First-principles data

Formula, Case, Functional, Remark, "O 1s binding energy shift without final-state effects, relative to the O average in the defect-free film [eV]", Initial-state O 1s core-level shift (CLS) from the same atom's binding energy in the pristine structure [eV]
a-InGaZnO4 at a low density of 5.53 g/cm³, "O atom (neighbours Ga at 1.91 Å (which has 5 O), In at 2.22 Å (5 O), In at 2.24 Å (5 O), In at 2.26 Å (5 O); 2.45 Å from the defect) at an O vacancy holding one H (charge +1; as H on metal; the missing O was bonded to 3 In and 1 Ga; nearest metals Ga at 1.9 Å, In at 2.5 Å, In at 2.5 Å, In at 2.6 Å and Ga at 3.3 Å)", r2SCAN, "not checked against measurements; a learned potential made the glass; without the cell's charged background, about 0.2 eV higher per unit of positive charge; with the core hole its sign may differ", 0.61, 0.41
amorphous oxide with a metal composition of In:Ga:Zn = 1:3:6, "O atom (bonded to 1 In and 2 Ga; to 1 In, 2 Ga and 1 Zn without the defect; 2.38 Å from the defect) at an O vacancy (charge +2; the missing O was bonded to 1 Ga and 3 Zn; nearest metals Zn at 2.1 Å, Zn at 2.4 Å, Ga at 2.5 Å, Ga at 2.9 Å and Zn at 3.2 Å)", r2SCAN, "not checked against measurements; a learned potential made the glass; the structure isn't a minimum in HSE06; includes a lasting rearrangement of the glass; without the cell's charged background, about 0.2 eV higher per unit of positive charge; with the core hole its sign may differ", 0.02, -0.28
amorphous In-Ga-Zn oxide (In:Ga:Zn = 3:1:2), "O atom (bonded to 2 In and 1 Zn; 3.18 Å from the defect) at an O vacancy holding one H (charge +1; as H on metal; the missing O was bonded to 4 In; nearest metals In at 2.0 Å, In at 2.3 Å, In at 2.4 Å, In at 2.4 Å and In at 3.4 Å)", r2SCAN, "not checked against measurements; a learned potential made the glass; the structure isn't a minimum in HSE06; includes a lasting rearrangement of the glass; without the cell's charged background, about 0.2 eV higher per unit of positive charge; with the core hole its sign may differ", 0.28, 0.16
amorphous oxide with a metal composition of In:Ga:Zn = 2:3:1, "O atom (bonded to 1 In, 1 Ga and 1 Zn; 2.82 Å from the defect) at interstitial H (charge -1; as H on metal; nearest metals Ga at 1.6 Å, In at 2.2 Å, Ga at 3.0 Å, Zn at 3.0 Å and Ga at 3.3 Å)", r2SCAN, "not checked against measurements; a learned potential made the glass; usually not the lowest form at this charge; includes a lasting rearrangement of the glass; without the cell's charged background, about 0.2 eV higher per unit of positive charge; with the core hole its sign may differ", -0.17, -0.19
amorphous oxide of In and Ga in the atomic ratio 3:1, "O atom (bonded to 4 In; 2.96 Å from the defect) at interstitial H (charge +1; as a hydroxyl; nearest metals In at 2.4 Å, Ga at 2.7 Å, In at 2.7 Å, In at 2.8 Å and In at 2.9 Å)", r2SCAN, "not checked against measurements; a learned potential made the glass; without the cell's charged background, about 0.2 eV higher per unit of positive charge; with the core hole its sign may differ", -0.24, 0.14
amorphous oxide of Ga and Zn in the atomic ratio 5:1, "O atom (bonded to 2 Ga and 1 Zn; 2.91 Å from the defect) at an O vacancy holding one H (charge -1; as H on metal; the missing O was bonded to 2 Ga and 2 Zn; nearest metals Ga at 1.4 Å, Ga at 1.7 Å, Ga at 2.1 Å, Ga at 3.0 Å and Ga at 3.6 Å)", r2SCAN, "not checked against measurements; a learned potential made the glass; metals trap two of the electrons, and in HSE06 such forms are almost never as stable as charge +1; without the cell's charged background, about 0.2 eV higher per unit of positive charge; with the core hole its sign may differ", 0.08, -0.10
amorphous In-Ga oxide (In:Ga = 2:1), "O atom (bonded to 2 In and 1 Ga; 1.63 Å from the defect) at interstitial H (charge -1; as a hydroxyl; nearest metals In at 2.5 Å, Ga at 2.5 Å, In at 2.6 Å, In at 2.6 Å and In at 2.9 Å)", r2SCAN, "not checked against measurements; a learned potential made the glass; it may ionize in a larger cell; metals trap two of the electrons, and in HSE06 such forms are almost never as stable as charge +1; includes a lasting rearrangement of the glass; without the cell's charged background, about 0.2 eV higher per unit of positive charge; with the core hole its sign may differ", -0.12, 0.19
amorphous oxide with a metal composition of In:Ga:Zn = 4:1:1, "O atom (bonded to 3 In; 3.11 Å from the defect) at an O vacancy (charge 0; the missing O was bonded to 3 In and 1 Zn; nearest metals Zn at 1.9 Å, In at 2.0 Å, In at 2.1 Å, In at 2.3 Å and In at 3.7 Å)", r2SCAN, not checked against measurements; a learned potential made the glass; it may ionize in a larger cell; with the core hole its sign may differ, -0.24, 0.18
amorphous In-Zn oxide (In:Zn = 1:1), "O atom (bonded to 2 In and 2 Zn; 3.11 Å from the defect) at an O vacancy (charge +2; the missing O was bonded to 1 In and 3 Zn; nearest metals Zn at 1.9 Å, In at 2.1 Å, Zn at 2.2 Å, Zn at 3.1 Å and Zn at 3.2 Å)", r2SCAN, "not checked against measurements; a learned potential made the glass; without the cell's charged background, about 0.2 eV higher per unit of positive charge; with the core hole its sign may differ", 0.10, 0.18
amorphous In-Zn oxide (In:Zn = 2:1), "O atom (bonded to 3 In and 1 Zn; 3.39 Å from the defect) at interstitial H (charge +1; as a hydroxyl; nearest metals Zn at 2.7 Å, In at 2.7 Å, In at 2.9 Å, Zn at 3.0 Å and In at 3.2 Å)", r2SCAN, "not checked against measurements; a learned potential made the glass; without the cell's charged background, about 0.2 eV higher per unit of positive charge; with the core hole its sign may differ", 0.67, -0.05
amorphous oxide with a metal composition of In:Ga:Zn = 1:2:1, "O atom (bonded to 2 Ga and 1 Zn; to 1 In, 2 Ga and 1 Zn without the defect; 3.90 Å from the defect) at interstitial H (charge -1; as a hydroxyl; nearest metals Ga at 2.3 Å, In at 2.5 Å, Ga at 2.6 Å, In at 2.8 Å and Ga at 2.9 Å)", r2SCAN, "not checked against measurements; a learned potential made the glass; it may ionize in a larger cell; metals trap two of the electrons, and in HSE06 such forms are almost never as stable as charge +1; includes a lasting rearrangement of the glass; without the cell's charged background, about 0.2 eV higher per unit of positive charge; with the core hole its sign may differ", 0.09, 0.09
amorphous oxide with a metal composition of In:Ga:Zn = 1:1:2, "O atom (bonded to 4 Zn; 3.12 Å from the defect) at an O vacancy (charge +2; the missing O was bonded to 2 Ga and 1 Zn; nearest metals Ga at 2.1 Å, Zn at 2.4 Å, Zn at 3.1 Å, Ga at 3.2 Å and Zn at 3.5 Å)", r2SCAN, "not checked against measurements; a learned potential made the glass; without the cell's charged background, about 0.2 eV higher per unit of positive charge; with the core hole its sign may differ", 0.09, 0.27
amorphous oxide with a metal composition of In:Ga:Zn = 4:2:3, "O atom (of a hydroxyl; neighbours Ga at 1.95 Å (which has 4 O), Zn at 2.02 Å (4 O), Zn at 2.25 Å (5 O); H at 0.979 Å; 0.98 Å from the defect) at interstitial H (charge -1; as a hydroxyl; nearest metals Ga at 2.3 Å, Zn at 2.5 Å, Zn at 2.5 Å, Zn at 2.5 Å and Ga at 2.6 Å)", r2SCAN, "not checked against measurements; a learned potential made the glass; it may ionize in a larger cell; metals trap two of the electrons, and in HSE06 such forms are almost never as stable as charge +1; without the cell's charged background, about 0.2 eV higher per unit of positive charge; with the core hole its sign may differ", 1.18, 0.94
amorphous oxide with a metal composition of In:Ga:Zn = 1:1:4, "O atom (bonded to 1 In, 1 Ga and 2 Zn; 3.00 Å from the defect) at an O vacancy holding two H (charge +2; as one H on metal and a hydroxyl; the missing O was bonded to 1 Ga and 2 Zn; nearest metals Ga at 1.8 Å, Zn at 1.9 Å, Zn at 2.9 Å, Ga at 3.3 Å and Zn at 3.4 Å)", r2SCAN, "not checked against measurements; a learned potential made the glass; without the cell's charged background, about 0.2 eV higher per unit of positive charge; with the core hole its sign may differ", 0.88, 0.13
amorphous oxide of In and Ga in the atomic ratio 1:5, "O atom (neighbours Ga at 1.79 Å (which has 4 O), Ga at 1.82 Å (4 O); 3.7 Å from the defect) at an O vacancy (charge +2; the missing O was bonded to 4 Ga; nearest metals Ga at 2.2 Å, Ga at 2.2 Å, Ga at 2.5 Å, Ga at 2.7 Å and Ga at 3.5 Å)", r2SCAN, "not checked against measurements; a learned potential made the glass; without the cell's charged background, about 0.2 eV higher per unit of positive charge; with the core hole its sign may differ", -0.84, -0.94
amorphous oxide with a metal composition of In:Ga:Zn = 5:1:3, "O atom (bonded to 3 In; 3.27 Å from the defect) at interstitial H (charge -1; as H on metal; nearest metals In at 2.0 Å, In at 2.1 Å, In at 2.3 Å, Zn at 2.8 Å and Ga at 3.4 Å)", r2SCAN, "not checked against measurements; a learned potential made the glass; usually not the lowest form at this charge; without the cell's charged background, about 0.2 eV higher per unit of positive charge; with the core hole its sign may differ", -0.43, 0.09